Formula  Space group  Theory  Result
Sr2GeN2F2  P-3m1  PET-MAD-S 1.6 (machine-learned potential)  Voigt–Reuss–Hill shear modulus 11.35 GPa; VRH Young's modulus 32.11 GPa; C11 85.82 GPa; C12 40.92 GPa; C13 47.51 GPa; C33 140.8 GPa
RbInO2  R3m  PET-OMAD-S+D3(BJ) (machine-learned potential)  Voigt–Reuss–Hill shear modulus 44.89 GPa; VRH Young's modulus 116.5 GPa; C11 182.3 GPa; C12 72.53 GPa; C13 40.55 GPa; C33 194.2 GPa
BaCaW2O8  I-4  PET-MAD-S 1.6 (machine-learned potential)  Voigt–Reuss–Hill shear modulus 29.57 GPa; VRH Young's modulus 78.28 GPa; max. Γ phonon freq. (computed cell) 939.0 1/cm; formation energy referenced to the I41/a phases of CaWO4 and BaWO4 34.26 meV atom⁻¹; Hill-averaged Poisson ratio 0.324; longitudinal sound speed in the polycrystalline material 4.260 km/s
ScNb2Si2  P4/mbm  PET-MAD-S 1.6 (machine-learned potential)  Voigt–Reuss–Hill shear modulus 106.9 GPa; VRH Young's modulus 257.3 GPa; C11 283.8 GPa; C12 67.69 GPa; C13 87.12 GPa; C33 248.0 GPa